compound  space group  case  theory  remark  result  lab value
Pd7Te  Fm-3m  -  SevenNet-l3i5 (machine-learned potential)  -  formation energy -0.1 eV per atom  -
α-NiMoO4  -  Ti_Mo (site 1 of 2), site fraction 1/4  PBEsol+DMFT  -  largest long-lived d-shell local moment in the paramagnetic state 1.816 μ_B; maximum instantaneous local moment of a d shell 1.877 μ_B  -
Ag5Cu4  No. 146  Li_Ag (site 1 of 3), site fraction 1/20  DFT-PBEsol  -  energy of substitution -0.5 eV  -
ZrVI6  No. 162  Vac_I⁰, 24-site supercell  PBEsol+SOC  not the ground state  net spin magnetization integrated over the cell 7.998 μ_B; maximum atom-resolved spin moment 2.475 μ_B; largest absolute orbital contribution to an atom's magnetic moment 0.047 μ_B  -
Cs2AlGaC4O12  No. 2  -  DFT-r2SCAN  -  mixing energy relative to CsAlC2O6 and CsGaC2O6 in the R-3 structure 0.899 meV atom⁻¹  -
Ba3Sn2BiO9  No. 164  V_Ba⁰ (site 2 of 2), 30-atom supercell, elemental reference states  DFT-PBEsol  -  energy of formation 7.6 eV  -
Mg6Bi2N  No. 225  -  DFT-PBEsol  -  formation energy -0.4 eV per atom  -
Ba6PdAg5(100) surface  No. 65  8.4 Å thick  HISS  -  mean density of states in a window of roughly ±0.2 eV centred on EF 0.704 states/eV per atom  -
Cd3Hg2SeTe4(11-20) surface  No. 160  4.5 Å thick  DFT-r2SCAN  -  surface formation energy 0.2 J/m2  -
β-B3Si  -  Br_B (site 4 of 4), site fraction 1/48  TPSS  doubtful: it includes the strain energy of another functional's geometry  energy of substitution 7.0 eV  -
TiMoC  No. 160  S_C (site 2 of 2), site fraction 1/8  DFT-r2SCAN  -  lattice parameter a 6.034 Å; length of lattice vector c 14.91 Å; mean dopant-site bond length (CN = 6) 2.312 Å; volume change per atom 3.238 %  -
Y3PtGa3Sn2(10-10) surface  No. 189  18.8 Å thick  SG4  doubtful: it includes the strain energy of another functional's geometry  surface formation energy 0.9 J/m2  -
YGa3Al2N6  P2  -  DFT-r2SCAN  -  V/N 12 Å³/atom  -
1T-TiSe2  P-3m1  Y substituting for Ti, 1 in 9  rVV10  -  energy of substitution -0.6 eV  -
PtCoGe  No. 156  Ge_Pt⁰ (14-fold site), 36-site supercell  DFT-r2SCAN  doubtful: it relaxed to a cell whose proportions differ from the given one's by over 8%  mean density of states in a window of roughly ±0.4 eV centred on EF 0.512 states/eV per atom; electron spin polarization in an energy window around EF -26.84 %; net spin magnetization integrated over the cell 12.1 μ_B; maximum atom-resolved spin moment 1.819 μ_B  -
AlAs  -  Ir_Al, site fraction 1/27  r2SCAN+D3(BJ)-ATM  doubtful  net spin magnetization integrated over the cell 0.250 μ_B; maximum atom-resolved spin moment 0.095 μ_B  -
Ba6Pd2Zn(11-20) surface  No. 162  7.9 Å thick  DFT-r2SCAN  -  surface formation energy 0.4 J/m2  -
CuAgIn2Sb2S8  No. 44  -  DFT-PBEsol  -  V/N 22 Å³/atom  -
Y2Pd6B  P4/mmm  neutral B vacancy, 36-atom cell  DFT-PBEsol  -  mean density of states in a window of roughly ±0.4 eV centred on EF 0.255 states/eV per atom  -
RbK2PtO4(100) surface  No. 119  9.5 Å thick  WC  -  calculated band gap Eg 0.0 eV  -
HgSe  No. 62  nanosheet, 2 monolayers  r2SCAN+D3(BJ)  -  calculated Eg^dir 0.875 eV  bulk HgSe (F-43m): band gap = 0.0 eV (zero-gap material)
Mg3Zn5O8  R3m  neutral O vacancy (site 3 of 8), 48-atom cell, from the pure elements  DFT-HSE06  doubtful: it includes the strain energy of another functional's geometry  energy of formation 6.4 eV  -
Mo3VS4Te4  No. 44  Vac_S⁰ (next to 3 Mo), 24-atom supercell, elemental reference states  r2SCAN+rVV10  doubtful: it includes the strain energy of another functional's geometry  energy of formation 3.8 eV  -
Ag2In5Sn(010) surface  No. 8  6.4 Å thick  DFT-PBEsol  doubtful  mean density of states in a window of roughly ±0.2 eV centred on EF 0.347 states/eV per atom  -
Pt2STe3  No. 12  nanosheet, 1 ML  DFT (LDA)  -  E_vac − E_CBM 4.4 eV  -
Cs2TaBr6  P-3m1  -  DFT-r2SCAN  -  formation energy -1.6 eV per atom  -
YMoN3  No. 11  -  DFT-HSE06  -  V/N 15 Å³/atom  -
PbHgSSe  No. 156  Sb_Pb, 11.1% Sb-doped  DFT-r2SCAN  -  lattice parameter a 4.322 Å; length of lattice vector c 7.058 Å; mean dopant-site bond length (CN = 3) 2.544 Å; volume change per atom -0.127 %  -
U2AsN2  P-3m1  (11-20) surface, 5.7 Å film  optB86b-vdW+SOC  doubtful: the cells may be in different spin or electronic states, so their differences needn't come from the stated change  mean density of states in a window of roughly ±0.2 eV centred on EF 1.868 states/eV per atom; maximum atom-resolved spin moment 1.094 μ_B; largest absolute orbital contribution to an atom's magnetic moment 1.493 μ_B  -
Ti2FeIr(110) surface  No. 225  4.3 Å thick  DFT-PBEsol  -  workfunction 4.3 eV  -
RbLiZnO2  No. 12  In_Zn, site fraction 1/6  DFT-r2SCAN  -  energy of substitution 1.6 eV  -
TiZnGa  No. 194  -  PET-MAD-S 1.6 (machine-learned potential)  without LO-TO splitting  highest Γ-point phonon frequency 257 cm⁻¹  -